DFT results

Ba2CuZn (space group R3m), (11-20) surface, 4.5 Å film | HSE (remark: doubtful: it includes the strain energy of another functional's geometry) | specific surface energy 0.45 J/m²
inverse spinel MgIn2O4 (space group Imma, no. 74), Ag_Mg, on 1 of 4 sublattice sites | r²SCAN | cell length a 6.247 Å | b 6.388 Å | lattice parameter c 8.990 Å | mean distance between the dopant and its 6 nearest neighbours 2.294 Å | per-atom volume change ΔV/V_0 2.213 %
Sn5C3Ge2 (space group P3m1), neutral Sn vacancy (site 1 of 5), 30-atom cell | r²SCAN | density of states within about 0.4 eV of the Fermi energy 0.253 states/eV per atom
Sr5CaO6 (space group C2/m) | DFT-LDA | lowest zone-center optical phonon frequency (negative if imaginary) 121.6 cm-1
zinc-blende GaN | DD-RSH-CAM | median energy of optical transitions 9.654 eV
Ca3Pd2In3Ge (space group P-62m), (10-10) surface, 6.6 Å film | GGA-PBEsol | work function φ 2.98 eV
BaSr3V2O8 (space group Amm2, no. 38) | GGA-PBEsol | V/N 13.3 A^3/atom
Ga4Al2N3P3 (space group P2, no. 3), neutral V_P (next to 2 Al and 2 Ga), 24 atoms/cell | r²SCAN | average displacement of first-nearest-neighbor atoms away from the defect site -0.198 Å | largest displacement magnitude among host-lattice atoms 0.433 Å